Compound; Space group; Case; Theory; Remark; Result
surface reaction CH3C(O)O_ads → CH2C(O)O_ads + H_ads on single-crystal Mo(110); -; -; harmonic transition-state theory on optB88-vdW//rev-vdW-DF2; the same calculation in rev-vdW-DF2 missed its lab check on barriers; "log10 of the forward rate constant in s⁻¹ (200 °C) 6.2; log10 of the forward rate constant in s⁻¹ (300 °C) 7.4; log10 of the forward rate constant in s⁻¹ (400 °C) 8.2; log10 of the backward rate constant in s⁻¹ (300 °C, per site at unit coverages) 4.8"
diamond cubic Si; Fd-3m; Zn on Si's site next to interstitial H, charge 0, spin 1/2, about C1 symmetry, nucleus: H with 1 Si at 1.48 Å and 1 Zn at 1.75 Å, part of the defect, 3.23 Å from the atom with the most spin; PBEsol on HSE06 geometries; probably depends on the cell's size; "isotropic ¹H hyperfine coupling a -0.83 MHz; axial ¹H hyperfine coupling b (A∥ = a + 2b) -0.71 MHz; net spin on the atom (in its Voronoi cell) 0.008 electrons"
ruthenium aluminide (RuAl); Pm-3m; ruthenium vacancy; r²SCAN + dilute-defect thermodynamics; not checked against measurements; effective formation energy at low temperature (stoichiometric crystal) 1.52 eV
4H-SiC(0001):H (one Si–H bond per topmost Si); -; reaction Si-H* + MoOCl4 → Si-Cl* + MoHOCl3, 0.98 nm² periodic slab, gas held at 10 Pa; transition-state theory on r²SCAN+rVV10; "this method missed its lab check on sticking probabilities; an electron probably moves on adsorption; on the hexagonally stacked one of this polytype's two terraces; with estimated vibrations"; "Arrhenius activation energy of the reaction from the adsorbed state (250 °C) 1.83 eV; log10 of the prefactor of the reaction from the adsorbed state in s⁻¹ (250 °C) 12.1; log10 of the rate constant of the reaction from the adsorbed state in s⁻¹ (250 °C) -5.6"